Computed values

At the r2SCAN+rVV10 level, an isolated platinum adatom on the (110) surface of copper subjected to 3% tensile biaxial strain (remark: the adatom is metastable, as it's lower once it enters or rearranges the surface) shows a shortest distance to an Cu atom at the most stable adsorption site of 2.42 Å, a Δz from the clean surface's topmost atom, at the most stable binding site of 1.18 Å, a Bader charge at the lowest-energy site of -0.61 e and an abs(m_s) of the adatom from Hirshfeld partitioning, lowest-energy adsorption site of 0.00 Bohr magnetons.